Q: What does PBEsol give for the FeB-type TiSi(100) surface (space group Pnma) (6.5 Å film) (remark: doubtful)?
A: The density of states within about 0.2 eV of the Fermi level is 0.556 states/eV per atom.

Q: What does PBE give for magnesium mercury zinc sulfide (MgHg2ZnS4) (space group Pmm2) (remark: doubtful: it includes the strain energy of another functional's geometry)?
A: The energy of formation is -0.63 eV/atom.

Task: estimate the mBJ result for a neutral vacancy on the N sublattice (site 2 of 4) in Si2GeN4 (space group P2_1/m) (28-atom cell) (remark: doubtful).
Answer: net spin moment of the cell 0.500 μB and largest spin moment on one atom 0.086 μB

Q: What does PBEsol give for the SnSi2Ge3(11-20) surface (space group P3m1) (6.1 Å film, hydrogen-capped)?
A: The distance between the film's outermost nuclei other than H is 4.323 Å and the shortest distance between two atoms other than H is 2.392 Å.